Computed values

compound & space group & theory & result \\
\hline
Bi1 Br6 K2 Rb1 & No. 146 & r²SCAN+rVV10 shifted to the HSE06 gap & refractive index at 589 nm (E ⊥ c) 1.89; refractive index for 589 nm light polarised parallel to the c-axis 1.88 \\
Cu1 La2 S6 Sb1 & No. 14 & r2SCAN meta-GGA & DOS at the Fermi level 0.047 per eV per atom \\
Br9 Cs3 Pu2 Sr1 & No. 164 & r²SCAN+rVV10 & formation energy from the elements -2.00 eV/atom \\
Ca1 F12 Sb2 & No. 5 & r²SCAN+rVV10 & energy above the convex hull 7 meV atom⁻¹; crystal binding energy relative to isolated atoms 4.10 eV/atom; theoretical density 4.03 g cm⁻³; formation energy with SOC -2.869 eV/atom \\
Cu3 F12 Li4 Rb1 & No. 204 & r2SCAN meta-GGA & magnetisation μ$_{0M}$ 0.11 T; DOS spin polarization at E$_{F}$ 100 % \\
F6 Ge2 Mn1 & No. 15 & r²SCAN+U+rVV10 & modulus of the germanium nuclear quadrupole coupling e²Qq/h 90.5 MHz; highest-frequency Ge NQR line 15.1 MHz \\
Al2 Y1 Zn10 & No. 69 & r2SCAN meta-GGA & CIE L* 88; redness (a*) -1; CIE 1976 b* coordinate -2; metric chroma C*$_{ab}$ 2 \\
Bi2 Pd4 Pt1 & No. 12 & r2SCAN meta-GGA & Pd 4d orbital occupancy per atom 9.4; mean energy of the filled palladium 4d states measured from the Fermi level -2.82 eV; Pt 5d orbital occupancy per atom 9.1; mean energy of the filled platinum 5d states measured from the Fermi level -2.94 eV; Bi 6s orbital occupancy per atom 1.8; mean energy of the filled bismuth 6s states measured from the Fermi level -11.35 eV \\